{"formula": "dried amorphous SiO2, with strained, exposed Si and 1.4 free OH per nm²", "case": "reaction O-H* + WF6 → O-WF5* + HF (first ligand exchange), 1.45 nm² cell", "xc": "transition-state theory on r²SCAN+rVV10", "remark": "this method missed its lab check on barriers; may bind too strongly, as part of the slab is held; one patch of a glass that a learned potential made", "log_10 k(100 °C) for barrier crossing by the adsorbed reactant (k in s⁻¹)": 2.5, "log_10 k(200 °C) for barrier crossing by the adsorbed reactant (k in s⁻¹)": 4.4, "log_10 k(300 °C) for barrier crossing by the adsorbed reactant (k in s⁻¹)": 5.7, "log_10 k(400 °C) for barrier crossing by the adsorbed reactant (k in s⁻¹)": 6.6}
{"formula": "monoclinic HfO2(-111), starting from the bare surface, with 2 Cl put in place of O at 3.1 per nm²", "case": "recoil ejection of Hf from the surface, kick along the outward normal to the Hf atom, which has 5 Hf-O and 1 Hf-Cl bonds to the surface and lies 2.63 Å below the highest atom, 1.31 nm² cell at 0 K, one trajectory after a recoil of 22.56 eV, the departing fragment being the kicked atoms with any ligands that hung on them, less any that have broken away", "xc": "r²SCAN molecular dynamics", "remark": "may be off, as the trajectory didn't conserve energy well", "KE_⊥ of the departing fragment at 109.86 fs [eV]": 3.48, "KE_⊥ of the departing fragment at 137.34 fs [eV]": 1.91, "KE_⊥ of the departing fragment at 183.61 fs [eV]": 0.84, "KE_⊥ of the departing fragment at 259.21 fs [eV]": 0.37, "KE_⊥ of the departing fragment at 321.28 fs [eV]": 0.50, "KE_⊥ of the departing fragment at 391.73 fs [eV]": 0.66}